Simulation summary

When nonpolar layered hexagonal Al₀.₆₇Sc₀.₃₃N in which the layers are held flat, zinc substitutes for 18.8% of the cations and 6.25% of the nitrogen sites are left empty to compensate (stress-free, one quasi-random Al23Sc16Zn9N45 cell) is calculated with PBEsol (remark: not checked against measurements), the lattice constant a is 3.483 Å and the unit-cell parameter c is 4.286 Å.
When Al/F co-substituted rutile TiO₂ (2 Ti-site Al and 2 O-site F per 8 f.u.) (lowest arrangement found, stress-free, space group Cm, the ideal rutile cell's axes a ≤ b) is calculated with PBEsol (remark: not checked against measurements), the a is 4.584 Å, the unit cell parameter b is 4.584 Å, the c-axis length is 2.911 Å, the V per formula unit is 30.57 Å³ and the largest absolute difference between a cell angle and 90° is 1.9 °.